Calculated properties

- GdScBr6 (space group C2): r2SCAN+rVV10 1D u_rms(Gd) at 298 K 0.148 Å, 1D u_rms(Sc) at 298 K 0.138 Å, 1D u_rms(Br) at 298 K 0.164 Å
- MgFe6P4 (space group P-6m2): r2SCAN Curie–Weiss temperature 350 K
- CdSe (space group P63mc): r2SCAN+rVV10 and r2SCAN hole-polaron mass m_pol 1.3 m0
- CaRhO3 (space group Cmcm): r2SCAN spin stiffness D 195 meV Å², exchange stiffness parameter 1.4 pJ/m
- FeTa₄S₈ (space group P6₃/mmc): r2SCAN TC 154 K, MFA critical temperature Tc 185 K, Curie–Weiss temperature 185 K, total magnon bandwidth W_mag 45 meV
- Mg₂MnAl₃ (space group Cmcm): r2SCAN+SOC MAE/V 0.015 MJ/m³, magnetocrystalline anisotropy energy 0.0099 meV per magnetic atom
- cubic PbS(100)/cubic Si(100) interface: r2SCAN+rVV10 with HSE06 band edges (remark: this method missed its lab check) conduction-band edge of the film above that of the substrate -0.62 eV
- CrHfN2 (space group I41/amd): r2SCAN+SOC local orbital moment on Cr for spin quantisation along the c axis -0.013 μB, local orbital moment on Hf for spin quantisation along the c axis -0.015 μB, orbital contribution to the Hf magnetic moment with spins oriented along the a axis -0.015 μB
- HfFe₂Si₂ (space group Pbcm): r2SCAN+SOC local orbital moment on Hf for spin quantisation along the c axis 0.001 μB, orbital magnetic moment of hafnium with spins along the b axis 0.002 μB
- zircon-type LuVO4 (space group I41/amd), holes: HSE06+SOC S at carrier concentration 1e+18 cm⁻³ and T = 600 K 816 uV/K, S at carrier concentration 1e+19 cm⁻³ and T = 600 K 618 uV/K, S at carrier concentration 1e+20 cm⁻³ and T = 600 K 421 uV/K, S at carrier concentration 1e+21 cm⁻³ and T = 600 K 232 uV/K
- HoOs2Si2 (space group I4/mmm), 189Os Mössbauer spectrum: r2SCAN Os Mössbauer quadrupole coupling constant e²qQ 12.77 mm/s, osmium electric field gradient (Vzz) 17.9 ×10²¹ V/m², asymmetry parameter of the electric field gradient at Os 0.00
- Y₃Ag₄MnS₈ (space group C2/m): r2SCAN+SOC orbital contribution to the Mn magnetic moment with spins oriented along [1 0 0.86] -0.001 μB, orbital contribution to the Mn magnetic moment with spins oriented along [0.03 0 1] 0.004 μB
- pyrite-type PtAs₂(110) with an orthorhombic Cu₂SnTe₃(010) overlayer: r2SCAN+rVV10 with HSE06 band edges (remark: this method failed a lab check: a barrier's change between two metals on one substrate) Schottky barrier to the valence band 0.24 eV
- LaYGaGe (space group Amm2): r2SCAN nearest-neighbour Ga–Ge distance 2.62 Å, nearest-neighbour Y–Ge distance 3.10 Å, nearest-neighbour La–Ga distance 3.13 Å
- Sr₄AuIn (space group C2/c): r2SCAN gold electric field gradient (Vzz) 14.6 ×10²¹ V/m², asymmetry parameter of the electric field gradient at Au 0.27, magnitude of CQ(Au) 194 MHz, Au NQR frequency ν_NQR (highest line) 98.0 MHz
- La2ScNi9 (space group R-3m): r2SCAN+SOC MAE/V -0.011 MJ/m³, magnetocrystalline anisotropy energy -0.0014 meV per magnetic atom
- Ba2LaTaO6 (space group C2/m), W on Ta's site: r2SCAN with HSE06 band edges (remark: further charges may be stable) transition level ε(1+/0) measured from the VBM 4.04 eV, transition level ε(1+/0) measured down from the CBM 1.06 eV, transition level ε(0/1-) measured from the VBM 4.46 eV, transition level ε(0/1-) measured down from the CBM 0.64 eV, transition level ε(1-/2-) measured from the VBM 4.74 eV, transition level ε(1-/2-) measured down from the CBM 0.36 eV
- YAl0.5Lu0.5O3/KTaO3 on PbTiO3(001): a dielectric-dependent hybrid+SOC (remark: the hole barrier from the first layer into the second missed its lab check) valence-band edge of the first layer above that of the second layer 0.062 eV
- Sr2CaTe3 (space group P-3m1): HSE06+SOC intrinsic Seebeck coefficient at 900 K -326 uV/K
- Ba6NiAu2 (space group Pnnm), 197Au Mössbauer spectrum: r2SCAN Au Mössbauer ΔEQ 0.46 mm/s, gold electric field gradient (Vzz) 3.82 ×10²¹ V/m², asymmetry parameter of the electric field gradient at Au 0.96
- K₂Nd₂IrO₇ (space group R3̄c), Mössbauer hyperfine parameters of 193Ir: r2SCAN Ir Mössbauer ΔEQ 0.96 mm/s, iridium electric field gradient (Vzz) 6.21 ×10²¹ V/m², asymmetry parameter of the electric field gradient at Ir 0.03
- MgP₄ (space group P2₁/c): HSE06+SOC Seebeck coefficient at zero doping and 600 K with 1/τ(E) ∝ DOS(E) -43 uV/K
- C₁₂H₁₀Cl₂Cu₂N₂ (space group P2₁/c): r2SCAN+rVV10 shifted to the HSE06 gap direct-transition absorption coefficient α(589 nm) 7.5 per μm
- In₀.₁₈₇₅Al₀.₆₂₅Ga₀.₁₈₇₅N/Al₀.₈₁₂₅In₀.₁₈₇₅N heterostructure (substrate: GaN(0001)): HSE06+SOC (remark: this method failed a lab check: barrier for holes) valence-band edge of the first layer above that of the second layer 0.111 eV